compound  space group  theory  lowest optical phonon at the zone centre (negative if imaginary) [cm⁻¹]
Bi2OSF2  Pmc21  SevenNet-0+D3(BJ) (machine-learned potential)  25.49